DFT results

ordered Ta0.5Nb0.5Bi (Imm2)
functional: PET-MAD-S 1.6+D3(BJ) (machine-learned potential)
ΔH_f: 0.3 eV atom⁻¹

GaAlSe3 (R-3c)
functional: PBE
remark: doubtful: it includes the strain energy of another functional's geometry
ΔH_f: -0.5 eV atom⁻¹

PtPd2 (Cmmm)
functional: WC
volume per atom: 15 Å³/atom

VTaNbC3 (P3m1)
functional: MACE-MPA-0 (machine-learned potential)
modulus of rigidity (Hill average): 189.3 GPa
E_VRH: 473.6 GPa
second-order elastic constant C11: 565.1 GPa
second-order elastic constant C12: 178.9 GPa
second-order elastic constant C13: 215.7 GPa
second-order elastic constant C33: 502.2 GPa

Li2IrCd (F-43m)
functional: PET-OMAD-S (machine-learned potential)
ΔH_f: 0.0 eV atom⁻¹

WSiC2 (P63mc), ε_biax = -1.5% in the (0001) plane
functional: LDA
density of states within about 0.2 eV of the Fermi energy: 0.486 states/eV per atom

Li8SiGeO8 (Amm2), +1% uniaxial strain along [010]
functional: PBE+D3
calculated smallest valence-to-conduction band gap at the same k-point: 4.381 eV

Au3Ag4In5 (P3m1), ε_biax = -0.5% in the (0001) plane
functional: PBE+D3(BJ)
volume per atom: 20 Å³/atom

ordered CoAgIn1.5Al1.5 (Pm), ε_biax = -1.5% in the (001) plane
functional: PBEsol
lattice constant a: 5.201 Å
length of lattice vector b: 4.112 Å
lattice parameter c: 8.023 Å
ρ: 7.346 g/cm^3
mean distance to the closest neighbouring atom: 2.497 Å
distance from aluminum to the closest atom in its first coordination shell: 2.341 Å

GaAl2 (P-3m1)
functional: r2SCAN
volume per atom: 16 Å³/atom

Rb3As5O9 (P31m)
functional: PBEsol
ρ: 3.663 g/cm^3
mean distance to the closest neighbouring atom: 1.947 Å
lattice constant a: 8.339 Å
lattice parameter c: 5.834 Å
⟨d⟩ from the Rb site to its 7 NNs: 3.083 Å

Al6Sb5As (Pm), uniaxial strain ∥ [100]: -3%
functional: PBEsol
conduction-band effective mass: 0.17 m_e

ordered W0.5Mo0.5SSe (Cm), ε_biax = +0.75% in the (100) plane
functional: r2SCAN+D3(BJ)
largest S–ligand distance in the first coordination shell: 2.421 Å
ε_⊥ (normal to the (100) plane): -0.430 %

ordered Sn0.5Si0.25Ge0.25Se2, nanosheet, biaxially strained in plane by +4.8%
functional: PW91
calculated smallest valence-to-conduction band gap at the same k-point: 0.386 eV

Zr3TaSe8 (P2/m)
functional: SCAN
remark: doubtful: the average over energy may be far from the value at the Fermi level itself, and can even change the other way
density of states within about 0.4 eV of the Fermi energy: 0.266 states/eV per atom

MnCuPtGa (F-43m)
functional: PET-OMat-S (machine-learned potential)
volume per atom: 14 Å³/atom

AgSbSe2 (silver antimony diselenide) (P3m1)
functional: TPSS
remark: doubtful: it includes the strain energy of another functional's geometry
ΔH_f: -0.1 eV atom⁻¹
experiment: AgSbSe2 (Fm-3m): formation enthalpy = -91 kJ/mol (298 K, EMF)

Al5InN6 (P31m), ε_biax = -3% in the (0001) plane
functional: PBE
remark: without LO-TO splitting
highest Γ-point phonon frequency: 786 cm^-1

Rb2Te (dirubidium telluride) (P63/mmc), P = 1.5 GPa
functional: LDA
volume per atom: 35 Å³/atom

MgAu2SiS4 (Pmn21)
functional: LDA
conduction-band effective mass: 0.47 m_e

InS (P-6m2), at 1.5 GPa
functional: PBE+D3(BJ)
calculated band gap E_g: 0.8 eV
experiment: InS (orthorhombic, Pnnm) at ambient pressure: band gap = 1.9 eV

ordered Ta0.5Nb0.5WMo (Amm2), uniaxial strain ∥ [010]: -2%
functional: PET-OMAD-S (machine-learned potential)
strain-induced change in total energy: 4.510 meV/atom
uniaxial stress σ (positive in tension): -4.429 GPa

HfWO5 (I4mm), P = 3 GPa
functional: PBE
remark: doubtful
volume per atom: 19 Å³/atom

TiCoAl2 (P3m1)
functional: PBE
volume per atom: 15 Å³/atom